Simulation summary

[DFT (PBEsol)] potassium terbium sulfide KTbS2 (R-3m): unit-cell edge length a = 4.014 Å, c-axis lattice parameter = 21.71 Å; vs lab value: a = 4.051, c = 21.87 Å (α-NaFeO2 type, X-ray diffraction)
[r²SCAN+D3(BJ)] S5Se5Sn3Zr2 (Cm): unit-cell edge length a = 32.63 Å, unit-cell edge length b = 3.736 Å, c-axis lattice parameter = 6.093 Å, crystallographic density Dx = 4.892 g/cc, avg. NN distance rNN = 2.604 Å, interaxial angle β in the conventional cell = 91.25 deg
[HSE06+D3] Al2Mg2Se3Te2 (P-3m1): unit-cell edge length a = 4.026 Å, c-axis lattice parameter = 16.62 Å, crystallographic density Dx = 4.233 g/cc, avg. NN distance rNN = 2.512 Å, average interlayer spacing = 16.62 Å
[DFT (PBEsol)] Mn-Fe-Co-Ni compound MnFeCo2Ni4 (C2/m), point defect Re_{Mn}, 1 out of 4: unit-cell edge length a = 8.552 Å, unit-cell edge length b = 4.952 Å, c-axis lattice parameter = 4.968 Å, mean dopant-site bond length (CN = 12) = 2.476 Å, change in cell volume per atom = 0.804 %
[DFT (r2SCAN)] lanthanum tin germanide La2SnGe2 (P4/mbm), point defect Al_{Sn}, 1 out of 6: unit-cell edge length a = 7.662 Å, c-axis lattice parameter = 4.494 Å, mean dopant-site bond length (CN = 4) = 2.976 Å, change in cell volume per atom = -0.707 %
[hybrid DFT (HSE06)] H3NO6Sr2 (P-62m), point defect P_{N}, 25% P doping: unit-cell edge length a = 6.685 Å, c-axis lattice parameter = 3.576 Å, mean dopant-site bond length (CN = 3) = 1.469 Å, change in cell volume per atom = 1.740 %
[DFT (r2SCAN)] Zr-Ti-Ni compound Zr2Ti3Ni2 (C2/m): unit-cell edge length a = 10.26 Å, unit-cell edge length b = 3.971 Å, c-axis lattice parameter = 6.679 Å, crystallographic density Dx = 6.189 g/cc, avg. NN distance rNN = 2.479 Å, interaxial angle β in the conventional cell = 119.0 deg
[DFT (r2SCAN)] B2Rh5Sc2Si (P4/mbm), point defect Bi_{Si}, 1 out of 4: unit-cell edge length a = 9.132 Å, c-axis lattice parameter = 3.168 Å, mean dopant-site bond length (CN = 8) = 2.718 Å, change in cell volume per atom = 2.610 %